1. single Ta atom adsorbed on W(100): r2SCAN+rVV10 (remark: the slab's magnetism may be an artefact) nearest W neighbor distance in the transition-state geometry of the most favorable hop 2.37 Å, Δz from the clean surface's topmost atom, at the saddle point of the hop with the lowest activation energy 1.14 Å, net atomic charge from Bader analysis at the saddle of the easiest hop 0.26 e, abs(μ_spin) on the adatom (Hirshfeld, easiest-hop saddle) 0.09 μB